Computed values

At the r²SCAN + a wind-force scattering model level, the jump of one host Pd atom into a neighboring Pd vacancy in Pd2Al3 [P-3m1] (2.93 Å jump with fractional vector 0.33, 0.67, -0.31) (remark: this method missed its lab check; its sign is often wrong in transition metals) shows an electron-wind coefficient K = Z*_wind ρ for current along the jump (negative for a push along the electron flow) of -291 μΩ·cm, an electromigration wind coefficient K, ρ × Z*_wind, with j ∥ c (negative = force in the direction of electron flow) of -326 μΩ·cm and an electron wind force coefficient K, ρZ*_wind, for I ⊥ c axis (negative if the atom is driven along the electron flow) of -275 μΩ·cm. At the r²SCAN-D4//ωB97X-D3(BJ) level, the gas-phase dissociative electron attachment e⁻ + Sn(OH)(dmap) → Sn(OH)⁻ + dmap (dmap: 1-dimethylamino-2-propoxo) (remark: not checked against measurements) shows a thermochemical reaction threshold ΔE(0 K) of 2.90 eV. According to ωB97M-V//ωB97X-D3(BJ), bond cleavage in isolated CuF⁻ to give Cu + F⁻ (remark: not checked against measurements) has an energy of dissociation at 0 K of 2.07 eV. At the ωB97M-V//ωB97X-D3(BJ) level, gaseous MoCl5(OMe2)⁺ (cation of: pentachloro(dimethyl ether)molybdenum) shows a multiplicity of the most stable spin state of 1.